First-principles data

| Compound | Space group | System | experiment | Method | Remark | Highest optical phonon frequency at Γ [cm-1] |
|---|---|---|---|---|---|---|
| GeNi2SiY2 | P-6m2, #187 | same cell size and shape as La2Ni2GeSi | - | PET-OMat-S (machine-learned potential) | without LO-TO splitting | 285 |
| Au2InY2 | Cmmm, #65 | - | - | LDA | without LO-TO splitting | 175 |
| chalcopyrite AgFeSe2 | - | - | - | r2SCAN | without LO-TO splitting | 261 |
| hexagonal ILiO3 | - | - | highest zone-centre phonon 848 cm⁻¹ (single crystal, E1 polar mode, Raman) | PBEsol | without LO-TO splitting | 777 |
| AlBCo | P4/nmm, #129 | - | - | PBEsol | without LO-TO splitting | 586 |
| B2 AlIr | - | +0.75% equibiaxial strain in (110) | - | MACE-MPA-0 (machine-learned potential) | without LO-TO splitting | 258 |
| ottemannite (S3Sn2) | Pnma, #62 | +1.5% axial strain along [010] at fixed cross-section | - | HSE06 | without LO-TO splitting | 325 |
| Cd3Mg2S4Se | R3m, #160 | - | - | HSE06 | without LO-TO splitting | 373 |
| AuSTeY | R-3m, #166 | - | - | rVV10 | without LO-TO splitting | 270 |
| MoSnY | P4/nmm, #129 | - | - | r2SCAN | without LO-TO splitting | 226 |
| AgEuFSe | P4/nmm, #129 | - | - | r2SCAN | without LO-TO splitting | 279 |
| As2NiSrV | I-4m2, #119 | - | - | MACE-MPA-0 (machine-learned potential) | without LO-TO splitting | 243 |